DFT results

At the ωB97M-V//ωB97X-D3(BJ) level, the gas-phase oxidative addition Ir(Me-amd)(CO)2 + H2 → IrH2(Me-amd)(CO)2 (Me-amd: N,N'-dimethylacetamidinate) (remark: this method missed its lab check on transition metals' reaction enthalpies) shows a Gibbs energy of reaction at 100 °C and 1 bar of 15.2 kJ/mol.